Computed values

Q: What does DFT-r2SCAN give for dysprosium iridium silicide (DyIrSi) [Pnma]?
A: The elastic constant (C11) is 264 GPa, the elastic constant (C12) is 83.3 GPa, the elastic constant (C13) is 126 GPa, the elastic constant (C22) is 265 GPa, the elastic constant (C23) is 128 GPa and the elastic constant (C33) is 196 GPa.

Q: What does DFT-r2SCAN give for the Hf-W-Al compound Hf<sub>2</sub>WAl<sub>3</sub> [R-3m]?
A: The volume is 17.4 Å³ per atom.